DFT results

Compound	Symmetry	Case	Theory	Remark	Result	measured
WTi$_{2}$VO$_{8}$	Pmmm	-1% [100] uniaxial strain	SevenNet-0 (machine-learned potential)	doubtful: it relaxed to a cell whose proportions differ from the given one's by over 8%	volume 11.1 Å³/atom	-
zinc telluride	-	+1.5% biaxial (001) strain at constant perpendicular cell length	GW (G0W0@PBE)	-	calculated band gap 1.74 eV	unstrained ZnTe (F-43m): band gap = 2.26 eV (298 K)
L12 VPt$_{3}$	-	-	r2SCAN meta-GGA	-	density of states within about 0.2 eV of the Fermi level 0.912 states/eV per atom; mean Fermi velocity 3.153 10⁵ m/s; spin polarisation near the Fermi level 58.09 %; shear modulus (Hill average) 118.6 GPa; Young's modulus (Hill average) 307.5 GPa; elastic constant C11 370.6 GPa	-
RuFeAl$_{2}$	P4/mmm	2 GPa	r2SCAN meta-GGA	doubtful	largest spin moment on one atom 2.013 μB	-